First-principles data

According to DFT (r2SCAN), Ir$_{5}$Zn$_{2}$SiB$_{2}$ in P4/mbm, no. 127 has an imaginary part of the interband dielectric function at 0.5 eV of 32, an imaginary part of the interband dielectric function at 0.75 eV of 27, an imaginary part of the interband dielectric function at 1 eV of 24, an imaginary part of the interband dielectric function at 1.25 eV of 19, an imaginary part of the interband dielectric function at 1.5 eV of 15 and an imaginary part of the interband dielectric function at 2 eV of 18.